First-principles data

According to DFT (r2SCAN), a vacancy of W in 2H-WSe2 (P63/mmc) (net spin 2 μB at charge -2 and 1 μB at charge -3) (remark: the spin is unsure; one charge would lose its carrier to a band; an unsure charge correction) has a ΔQ in the one-dimensional configuration coordinate diagram (-2/-3) of 1.99 amu^½ Å and a ΔR_max between charge states -2 and -3 of 0.07 Å.
At the PBEsol ΔSCF on r2SCAN+rVV10 geometries level, a C atom (bonded to 3 H and N; one of 8 alike) of intact adsorbed Hf(NMe2)4 on adsorbate-free W (110) facet (θ = 0.88 nm⁻²) (remark: not checked against measurements; at best metastable, as a reacted form is lower; the hole is probably overscreened in this small cell; a charge-transfer final state, so the main line may lie higher) shows a core-level C 1s binding-energy shift (relative to C bonded to 3 H and N in gaseous Hf(NMe2)4, a mean over 8 such atoms, after adding the adsorbate-free surface's work function) of 0.40 eV.